Q: What does rev-vdW-DF2 give for a two-dimensional (2D) nanosheet of cadmium dichloride (bilayer, 180° twist, Cl on top of Cd)?
A: The computed band gap is 3.6 eV.